DFT results

Nb2LiNaO6 (R3), neutral lithium-on-niobium antisite (Li(Nb)) (site 2 of 2), 40-atom cell by PBE → mean outward displacement of first-shell atoms from the defect site 0.038 Å, largest atomic shift in the host crystal 0.335 Å
zinc-blende AlAs, neutral aluminum vacancy (V(Al)), 32-atom cell by PBEsol → mean outward displacement of first-shell atoms from the defect site -0.173 Å, largest atomic shift in the host crystal 0.173 Å
TaSi4C5 (P3m1), neutral carbon vacancy (V(C)) (site 1 of 5), 40-atom cell by PBE → mean outward displacement of first-shell atoms from the defect site -0.169 Å, largest atomic shift in the host crystal 0.195 Å
Al5GaP6 (Cm), neutral gallium-on-aluminum antisite (Ga(Al)) (site 1 of 5), 36-atom cell by PBE → mean outward displacement of first-shell atoms from the defect site 0.005 Å, largest atomic shift in the host crystal 0.011 Å
VNb4Ta3N8 (Cm), neutral niobium vacancy (Vac(Nb)) (site 2 of 4), 32-atom cell by r²SCAN → mean outward displacement of first-shell atoms from the defect site 0.094 Å, largest atomic shift in the host crystal 0.137 Å
chalcopyrite InAgSe2, neutral indium vacancy (V(In)), 32-atom cell by r²SCAN → mean outward displacement of first-shell atoms from the defect site -0.160 Å, largest atomic shift in the host crystal 0.237 Å
ordered Sb2Se1.5Te1.5 (P-1), neutral tellurium-on-antimony antisite (Te(Sb)) (next to 4 Se and 2 Te), 30-atom cell by PBEsol → mean outward displacement of first-shell atoms from the defect site 0.060 Å, largest atomic shift in the host crystal 0.424 Å
ordered Sc0.5In0.5N (R-3m), neutral indium vacancy (V(In)), 28-atom cell by PBEsol → mean outward displacement of first-shell atoms from the defect site 0.131 Å, largest atomic shift in the host crystal 0.131 Å
CSi7 (P-4m2), neutral silicon-on-carbon antisite (Si(C)), 32-atom cell by r²SCAN → mean outward displacement of first-shell atoms from the defect site 0.280 Å, largest atomic shift in the host crystal 0.280 Å
w-BN (P63mc), neutral N vacancy, under +1.5% of biaxial strain in the (0001) plane, 36-atom cell by PBEsol → mean outward displacement of first-shell atoms from the defect site 0.055 Å, largest atomic shift in the host crystal 0.065 Å
CaSrGe (Pnma), neutral calcium vacancy (V(Ca)), 24-atom cell by PBE → mean outward displacement of first-shell atoms from the defect site 0.123 Å, largest atomic shift in the host crystal 0.328 Å
Mg3Zn5O8 (Amm2), neutral Zn vacancy (site 3 of 3), 32-atom cell by LDA → mean outward displacement of first-shell atoms from the defect site 0.188 Å, largest atomic shift in the host crystal 0.199 Å
Sb2AsS2 (C2/m), neutral Sb-on-As antisite, 30-atom cell by r²SCAN → mean outward displacement of first-shell atoms from the defect site 0.115 Å, largest atomic shift in the host crystal 0.124 Å
bixbyite In2O3 (Ia-3), neutral oxygen vacancy (V(O)), 40-atom cell by r²SCAN → mean outward displacement of first-shell atoms from the defect site -0.023 Å, largest atomic shift in the host crystal 0.146 Å
Ta2ZrC3 (P-3m1), neutral zirconium vacancy (V(Zr)), 24-atom cell by PBEsol → mean outward displacement of first-shell atoms from the defect site 0.049 Å, largest atomic shift in the host crystal 0.074 Å
ordered Si0.5Ge0.5O2 (P1), neutral silicon vacancy (V(Si)) (site 2 of 2), 24-atom cell by PBEsol → mean outward displacement of first-shell atoms from the defect site -0.251 Å, largest atomic shift in the host crystal 0.382 Å
InBP2 (R3m), neutral phosphorus-on-indium antisite (P(In)), 28-atom cell by PBEsol → mean outward displacement of first-shell atoms from the defect site -0.047 Å, largest atomic shift in the host crystal 0.168 Å
SnS2 (Fd-3m), neutral Sn-on-S antisite, 24-atom cell by PBE → mean outward displacement of first-shell atoms from the defect site 0.028 Å, largest atomic shift in the host crystal 0.562 Å
Ti2Ni (Fm-3m), neutral nickel-on-titanium antisite (Ni(Ti)), 24-atom cell by PBEsol → mean outward displacement of first-shell atoms from the defect site 0.109 Å, largest atomic shift in the host crystal 0.223 Å
Pt8Ge3Si5 (Pm), neutral Ge vacancy (next to 2 Ge and 6 Pt), 32-atom cell by r²SCAN → mean outward displacement of first-shell atoms from the defect site -0.025 Å, largest atomic shift in the host crystal 0.187 Å
pyrite-type SiP2 (Pa-3), neutral P vacancy, 24-atom cell by PBEsol → mean outward displacement of first-shell atoms from the defect site 0.051 Å, largest atomic shift in the host crystal 0.193 Å
ZnMg2O3 (C2/m), neutral zinc vacancy (V(Zn)), 36-atom cell by PBE → mean outward displacement of first-shell atoms from the defect site 0.114 Å, largest atomic shift in the host crystal 0.129 Å
NiHfSi (I-4m2), neutral silicon vacancy (V(Si)), under -0.75% of biaxial strain in the (001) plane (on the ordered crystal's own axes), 24-atom cell by PBE → mean outward displacement of first-shell atoms from the defect site 0.086 Å, largest atomic shift in the host crystal 0.087 Å
PdPtFe2 (I4/mmm), neutral platinum vacancy (V(Pt)), 32-atom cell by PBEsol → mean outward displacement of first-shell atoms from the defect site -0.039 Å, largest atomic shift in the host crystal 0.072 Å
Co3NiSi8 (Cmmm), neutral Co-on-Si antisite (next to 2 Co and 2 Ni), 24-atom cell by PBEsol → mean outward displacement of first-shell atoms from the defect site 0.015 Å, largest atomic shift in the host crystal 0.043 Å
NiCo3Si4 (R3), neutral silicon vacancy (V(Si)) (next to 6 Co, 1 Ni and 6 Si), 32-atom cell by PBE → mean outward displacement of first-shell atoms from the defect site -0.015 Å, largest atomic shift in the host crystal 0.123 Å
Al7CuCa2 (P4mm), neutral calcium vacancy (V(Ca)) (next to 12 Al and 4 Cu), 40-atom cell by PBEsol → mean outward displacement of first-shell atoms from the defect site -0.024 Å, largest atomic shift in the host crystal 0.137 Å
InNbO4 (P2/c), neutral In vacancy, 24-atom cell by r²SCAN → mean outward displacement of first-shell atoms from the defect site 0.107 Å, largest atomic shift in the host crystal 0.307 Å
PtTiSi (Pnma), neutral platinum-on-titanium antisite (Pt(Ti)), 24-atom cell by PBE → mean outward displacement of first-shell atoms from the defect site 0.007 Å, largest atomic shift in the host crystal 0.064 Å
CuPt-ordered In0.5Ga0.5As (R3m), neutral indium-on-arsenic antisite (In(As)) (next to 1 Ga and 3 In), 28-atom cell by PBEsol → mean outward displacement of first-shell atoms from the defect site 0.101 Å, largest atomic shift in the host crystal 0.214 Å
Ta6SnGe (Pm-3), neutral Ta vacancy, 32-atom cell by PBEsol → mean outward displacement of first-shell atoms from the defect site 0.010 Å, largest atomic shift in the host crystal 0.218 Å
Ga2InP2Sb (P3m1), neutral antimony vacancy (V(Sb)), 24-atom cell by PBEsol → mean outward displacement of first-shell atoms from the defect site -0.311 Å, largest atomic shift in the host crystal 0.572 Å